Formula & Space group & System & Functional & Result & measured \\
\hline
YB & P63/mmc & - & r²SCAN+rVV10 & density 4.84 g/cm^3; decomposition energy (negative if stable) 60 meV per atom; E_coh 5.75 eV atom⁻¹; electronic DOS g(EF) 0.73 per eV per atom & - \\
ZnO & F-43m & temperature: 300 & r2SCAN meta-GGA & LTC in the direction of easiest heat flow at 300 K from the phonon Boltzmann equation at the r2SCAN level 52.95 W m-1 K-1; direction-averaged phonon thermal conductivity of the isotopically pure crystal at 300 K from the Boltzmann transport equation with r2SCAN 59.49 W m-1 K-1; four-phonon scattering rate of heat-carrying phonons normalized to their total rate at 300 K (Boltzmann equation, r2SCAN functional) 13.9 %; κ-weighted median phonon MFP (r2SCAN, BTE, 300 K) 122.6 nm; κ_lat along the a axis at 300 K from the phonon Boltzmann equation in r2SCAN 52.95 W m-1 K-1; lattice thermal conductivity along the b axis at 300 K (BTE, r2SCAN) 52.95 W m-1 K-1 & ZnO (wurtzite, P63mc): thermal conductivity 60 W/(m K) (in the basal plane) \\